DFT results

- hexagonal MoP (#187), free-standing (0001) nanofilm (thickness 1.11 nm), 7 atomic planes, top and bottom surfaces terminated by molybdenum: PBEsol + non-self-consistent spin-orbit coupling on rescaled r2SCAN geometries Fermi-level DOS per atom 0.924 states/(eV atom)
- cubic Cu (#225), free-standing (111) nanofilm (thickness 3.1 nm), 15 monolayers: r2SCAN Fermi-level DOS per atom 0.291 states/(eV atom)